crystal; symmetry; theory; calculated E_g [eV]
FrAuH2; R-3m; HSE; 4.0